Simulation summary

the gas-phase ion-pair formation e⁻ + Ta(NEt)I3 → TaI3⁻ + NEt⁺ (rearranged) + e⁻; CCSD(T)//ωB97X-D3(BJ) (remark: not checked against measurements); thermodynamic energy threshold E_thr at 0 K 11.49 eV
Cu in Fm-3m, #225, W randomly substituted for Cu, 12.0 per 100 lattice sites, atoms at rest, averaged over directions; PBEsol + Kubo-Greenwood; electrical resistivity in the T → 0 limit 136 μΩ-cm; residual electrical resistivity normalized by defect concentration 11 μΩ cm per % of sites